DFT results

WV2CN2 (Pm) | SCAN (remark: doubtful: it includes the strain energy of another functional's geometry) | formation energy from the elements -0.6 eV/atom